First-principles data

formula	system	method	remark	proportion of sites with equilibrium charge state 0 [%]
vacant O site in amorphous In–Zn oxide (In:Zn = 1:2)	over 26 sampled electron-trap-capable sites, EC − EF = 0 eV	HSE06	a learned potential made the glass; not checked against measurements	15